First-principles data

According to RPBE on rescaled r²SCAN geometries, a free-standing [100] nanowire (d = 0.57 nm) of cubic gold (Au) [#225] (6 atoms per period) (remark: this method missed its lab check on elements' work functions; partly reconstructed from the ideal cut; may not be converged in k-points) has a work function of 5.20 eV. At the r2SCAN level, a free-standing [10-10] nanowire (d = 0.99 nm) of hexagonal tantalum nitride (TaN) [#187] (36-atom Ta18N18 repeat unit) (remark: this method missed its lab check on elements' work functions; magnetic here, unlike the bulk, perhaps spuriously) shows a work function of 4.13 eV. According to r²SCAN+rVV10, an inhibitor layer of hexafluoroacetylacetone (enol) (bound by Hhfac → C5HO2F6* + ½ H2) on bare Cu(111) (1.48 nm² cell, 0.7 molecules per nm²) has a work function of 4.74 eV. According to rev-vdW-DF2, an EtCp adlayer on Al/Ni-terminated NiAl(110) (lateral cell area: 1.64 nm²) (remark: lies above a mixture of thinner and denser layers in rev-vdW-DF2) has a work function (3.0 per nm²) of 3.74 eV and a mean Bader charge per adsorbate (3.0 per nm²) of -0.76 e. According to r²SCAN+rVV10, initially bare RuAl(110), after adsorbing 12.0 Br per nm² (1.00 nm² cell) (remark: a rebuilt layer, which a real surface needn't reach; r2SCAN+rVV10's magnetism here may be an artefact; this method missed its lab check on level shifts) has a work function of 6.41 eV and a change in work function from the unmodified surface of 1.58 eV. According to rev-vdW-DF2, the OH adlayer on the Si-terminated HfSi(210) surface (b < c < a) (lateral cell area: 1.07 nm²) (remark: lies above a mixture of thinner and denser layers in rev-vdW-DF2) has a work function (5.6 per nm²) of 4.45 eV, a mean Bader charge per adsorbate (5.6 per nm²) of -0.64 e, a work function (11.2 per nm²) of 4.51 eV and a mean Bader charge per adsorbate (11.2 per nm²) of -0.67 e. At the r²SCAN+rVV10 level, a pseudomorphic Au film on Hf(0001) (2 ML) (remark: the slab's magnetism may be an artefact) shows a work function of 5.05 eV, a shortest distance from the first layer to substrate Hf of 2.82 Å, a magnitude of the top layer's Hirshfeld spin moment per atom of 0.00 μB and a top layer's d-band centre relative to the Fermi level of -3.30 eV. At the RPBE on rescaled r²SCAN geometries level, an unsupported (111) film with a thickness of 0.46 nm, made of cubic trimolybdenum silicide (Mo3Si) [#223] (7-layer slab, Si-terminated on both sides) (remark: this method missed its lab check on elements' work functions) shows a work function of 3.99 eV.